α-cristobalite SiO$_{2}$(101) at a hydroxyl coverage of 4.9 nm⁻² (one OH per silanol Si), reaction O-SiH(NMe2)2* + OH → O-SiH(NMe2)(OH)* + NMe2 (ligand's substitution by a radical; following O-H* + SiH(NMe2)3 → O-SiH(NMe2)2* + HNMe2; the grafted Si is bonded to one O of the surface), simulation cell of area 1.63 nm² by r2SCAN+rVV10 (remark: an electron probably moves, or a bond changes, on adsorption; the surface has already gained unpaired spins) => change in zero-point energy from the adsorbed initial state to the transition state -0.04 eV, ΔE$_{ZPE}$ for reactant adsorption before reaction 0.12 eV